Calculated properties

Crystal	Symmetry	Case	Functional	Remark	Result
bixbyite In2O3	Ia-3	substitutional Cr impurity at the In site, charge-state-specific ground-state geometry	DD-r2SCAN	the supercell may bias an open shell's anisotropy; not checked against measurements	lower bound over defect orientations of the formation energy change per unit tensile biaxial strain in the (001) plane, charge +2, Fermi level at VBM 54 meV/%; largest (most positive) strain derivative of the formation energy among defect orientations, (001) biaxial tension, charge state +2, Fermi level at the valence band maximum 92 meV/%; minimum ∂E_form/∂ε over orientations, uniaxial tension along [110] with lateral relaxation, charge state +2, Fermi level at Ev 5 meV/%; max. dE_f/dε over orientations (uniaxial stress ∥ [110], tensile ε > 0, q = +2, EF = E_VBM) 32 meV/%
hexagonal La2O3	P-3m1	N on O's site next to a vacancy of O, in its lowest form at each charge	HSE06	the supercell may bias an open shell's anisotropy; not checked against measurements	slope of the defect formation energy versus biaxial strain in the (001) plane (tensile positive) for charge state 0 -126 meV/%; formation energy change per unit tensile strain under [100] uniaxial stress, defect charge 0 -21 meV/%
β-Si3N4	P63/m	O on N's site next to Si on N's site, in its lowest form at each charge	DD-r2SCAN	the supercell may bias an open shell's anisotropy; not checked against measurements	formation energy shift per percent of tensile biaxial (001) strain, q = -1, at EF = EV -180 meV/%; minimum ∂E_form/∂ε over orientations, uniaxial tension along [100] with lateral relaxation, charge state -1, Fermi level at Ev -124 meV/%; max. dE_f/dε over orientations (uniaxial stress ∥ [100], tensile ε > 0, q = -1, EF = E_VBM) 36 meV/%
HfZrO4	Pc	Al on Zr's site next to N on O's site, an ordered alloy, in its lowest form at each charge	HSE06	the supercell may bias an open shell's anisotropy; not checked against measurements	formation energy shift per percent of tensile biaxial (001) strain, q = +3, at EF = EV -75 meV/%; strain derivative of the defect formation energy under uniaxial tension along [100], charge state +3, Fermi level at the VBM -59 meV/%
rutile GeO2	P42/mnm	Mn on Ge's site, in its lowest form at each charge	r2SCAN	the supercell may bias an open shell's anisotropy; not checked against measurements	slope of the defect formation energy versus biaxial strain in the (001) plane (tensile positive) for charge state 0 9 meV/%; formation energy change per unit tensile strain under [100] uniaxial stress, defect charge 0 2 meV/%
monoclinic HfO2	P21/c	Ti on Hf's site, in its lowest form at each charge	DD-r2SCAN	the supercell may bias an open shell's anisotropy; not checked against measurements	formation energy shift per percent of tensile biaxial (001) strain, q = +1, at EF = EV 102 meV/%; strain derivative of the defect formation energy under uniaxial tension along [100], charge state +1, Fermi level at the VBM 51 meV/%
periclase (MgO)	-	vacancy–vacancy defect pair (Vac_O–Vac_O), charge-state-specific ground-state geometry	DD-r2SCAN	the supercell may bias an open shell's anisotropy; not checked against measurements	lower bound over defect orientations of the formation energy change per unit tensile biaxial strain in the (001) plane, charge +1, Fermi level at VBM -76 meV/%; largest (most positive) strain derivative of the formation energy among defect orientations, (001) biaxial tension, charge state +1, Fermi level at the valence band maximum -57 meV/%; minimum ∂E_form/∂ε over orientations, uniaxial tension along [110] with lateral relaxation, charge state +1, Fermi level at Ev -36 meV/%; max. dE_f/dε over orientations (uniaxial stress ∥ [110], tensile ε > 0, q = +1, EF = E_VBM) -20 meV/%
zircon (ZrSiO4)	-	Si vacancy defect, charge-state-specific ground-state geometry	HSE06	a doubtful state; the supercell may bias an open shell's anisotropy; not checked against measurements	formation energy shift per percent of tensile biaxial (001) strain, q = -1, at EF = EV -119 meV/%; minimum ∂E_form/∂ε over orientations, uniaxial tension along [100] with lateral relaxation, charge state -1, Fermi level at Ev -66 meV/%; max. dE_f/dε over orientations (uniaxial stress ∥ [100], tensile ε > 0, q = -1, EF = E_VBM) -48 meV/%
monoclinic Ga2O3	-	Li–Li defect pair (Li_Ga–Li_Ga), charge-state-specific ground-state geometry	DD-r2SCAN	the pair may not be bound; the supercell may bias an open shell's anisotropy; not checked against measurements	formation energy shift per percent of tensile biaxial (001) strain, q = -3, at EF = EV -122 meV/%; strain derivative of the defect formation energy under uniaxial tension along [100], charge state -3, Fermi level at the VBM -31 meV/%
sapphire (Al2O3)	-	O–O defect pair (O_i–O_i), charge-state-specific ground-state geometry	HSE06	the supercell may bias an open shell's anisotropy; not checked against measurements	formation energy shift per percent of tensile biaxial (001) strain, q = +1, at EF = EV -476 meV/%; minimum ∂E_form/∂ε over orientations, uniaxial tension along [100] with lateral relaxation, charge state +1, Fermi level at Ev -229 meV/%; max. dE_f/dε over orientations (uniaxial stress ∥ [100], tensile ε > 0, q = +1, EF = E_VBM) -103 meV/%
monoclinic ZrO2	P21/c	C on O's site next to a vacancy of O, in its lowest form at each charge	DD-r2SCAN	the supercell may bias an open shell's anisotropy; not checked against measurements	formation energy shift per percent of tensile biaxial (001) strain, q = -1, at EF = EV -81 meV/%; strain derivative of the defect formation energy under uniaxial tension along [100], charge state -1, Fermi level at the VBM -86 meV/%
Ga1 In1 O4 Zn1	P2/m	substitutional Au impurity at the Ga site, ordered cation arrangement, most stable geometry at each charge q	HSE06	the supercell may bias an open shell's anisotropy; not checked against measurements	formation energy shift per percent of tensile biaxial (001) strain, q = -1, at EF = EV -204 meV/%; strain derivative of the defect formation energy under uniaxial tension along [100], charge state -1, Fermi level at the VBM -32 meV/%